r2SCAN (VASP, free layers: 2, k points: 12, layers: 4) gives O2 on Os(0001) with 1/4 ML O* a O2 dissociation barrier of 0.00 eV, a O2 dissociative adsorption energy of -4.24 eV and a work function before O2 arrives of 5.33 eV. r2SCAN (VASP, free layers: 2, k points: 12, layers: 4) gives O2 on a clean Pt monolayer on Ru(0001) a O2 dissociation barrier of 0.90 eV, a O2 dissociative adsorption energy of -0.65 eV and a work function before O2 arrives of 5.52 eV. the mean of r2SCAN and BEEF-vdW predicts that O2 on Mo(110), with oxygen at 3/8 ML, away from the pair has a O2 dissociation barrier of 0.00 eV, a O2 dissociative adsorption energy of -7.33 eV and a work function before O2 arrives of 5.01 eV. r2SCAN (VASP) gives O2 on the (110) face of vanadium with 3/8 of a monolayer of O adatoms at sites away from the pair a O2 dissociation barrier of 0.00 eV, a O2 dissociative adsorption energy of -9.44 eV and a work function before O2 arrives of 4.84 eV. the mean of r2SCAN and BEEF-vdW predicts that O2 on Pt(111), with oxygen at 3/8 ML, away from the pair has a O2 dissociation barrier of 0.59 eV, a O2 dissociative adsorption energy of -0.33 eV and a work function before O2 arrives of 6.08 eV.